First-principles data

Task: estimate the LAK on r²SCAN geometries result for an O atom (neighbours Ga at 1.87 Å (which has 4 O), In at 2.15 Å (5 O), In at 2.26 Å (5 O), In at 2.27 Å (5 O); 2.49 Å from the defect) at interstitial H (charge -1; as H on metal; nearest metals In at 1.9 Å, In at 2.1 Å, In at 2.8 Å, In at 2.8 Å and Zn at 2.9 Å) in a-InGaZnO4 (low density, 4.75 g/cc) (remark: such values missed their lab check; a learned potential made the glass; the structure isn't a minimum in HSE06; usually not the lowest form at this charge).
Answer: quadrupole coupling C_Q of ¹⁷O 1.67 MHz and field-gradient asymmetry η 0.80